DFT results

[HSE06//r2SCAN+rVV10] AlN(10-10):NH2,H (one NH2 per top Al, one H per top N) with 6.5 NH2 nm⁻² → Br, removal of one surface atom as AlBr3(g), A = 0.93 nm² per surface cell (remark: not checked against measurements; an upper bound): removal energy at the easiest site found, with any ligands taken from the surface = 3.68 eV
[r2SCAN+rVV10] germanium (100)-(2×1) with a single chlorine on each dimer atom, after 0.8 Cl per nm² are replaced by fluorine, removal of one surface atom as GeF(g), A = 1.28 nm² per surface cell (remark: not checked against measurements; an upper bound): removal energy at the easiest site found, with any ligands taken from the surface = 4.63 eV
[HSE06//r2SCAN+rVV10] fluorinated m-HfO2(001), with 7.6 bridging F per nm², after adsorbing 5.7 HF per nm², removal of one surface atom as HfF4(g), A = 1.05 nm² per surface cell (remark: not checked against measurements; a rebuilt layer, which a real surface needn't reach; an upper bound; the starting surface has a lower form): removal energy at the easiest site found, with any ligands taken from the surface = 3.28 eV
[HSE06//r2SCAN+rVV10] F-bearing fluorinated hexagonal La2O3(0001), restructured, after 0.8 HF/nm² have adsorbed, removal of one surface atom as LaF3(g), A = 1.20 nm² per surface cell (remark: not checked against measurements; a rebuilt layer, which a real surface needn't reach; an upper bound): removal energy at the easiest site found, with any ligands taken from the surface = 5.36 eV